Simulation summary

Formula, Theory, Remark, Hopping rate per path for step descent at 25 °C [s⁻¹], Hopping rate per path for step descent at 100 °C [s⁻¹], Hopping rate per path for step descent at 250 °C [s⁻¹], Hopping rate per path for step descent at 400 °C [s⁻¹]
a single Cu adatom at a B step (with a triangular microfacet) of Zn(0001), transition-state theory on PBEsol with r2SCAN+rVV10's prefactor, "the same calculation in r2SCAN+rVV10 missed its lab check on barriers; only a scale, as the barrier is under 3 kT", 1.4e+11, 2.5e+11, 4.5e+11, 6.3e+11
isolated Ag adatom at the B-type step (triangular microfacet) on Au(111), transition-state theory on PBEsol with r2SCAN+rVV10's prefactor, the same calculation in r2SCAN+rVV10 missed its lab check on barriers, 5.2e+06, 6.6e+07, 1.2e+09, 6e+09
single Cr adatom at an A step (with a square microfacet) of Al(111), transition-state theory on r2SCAN+rVV10, this method missed its lab check on barriers, 1.9e+06, 3.2e+07, 8.1e+08, 4.8e+09
isolated Nb adatom at the B-type step (triangular microfacet) on Ir(111), transition-state theory on RPBE with r2SCAN+rVV10's prefactor, the same calculation in r2SCAN+rVV10 missed its lab check on barriers, 0.19, 84, 86000, 4e+06
single Zn adatom at a close-packed step on vicinal W(110), transition-state theory on RPBE with r2SCAN+rVV10's prefactor, the same calculation in r2SCAN+rVV10 missed its lab check on barriers, 2.5e+07, 2.5e+08, 3.4e+09, 1.5e+10
"homoepitaxial Ru adatom at the A step of Ru(0001) (square microfacet, W in every third edge site)", transition-state theory on PBEsol, the same calculation in r2SCAN+rVV10 missed its lab check on barriers; the added element's arrangement is assumed, 7.1e-06, 0.026, 290, 51000
single Cr adatom at an A step (with a square microfacet) of Pd(111), transition-state theory on RPBE with PBEsol's prefactor, the same calculation in r2SCAN+rVV10 missed its lab check on barriers; the slab's magnetism may be an artefact, 3500, 210000, 2.2e+07, 2.9e+08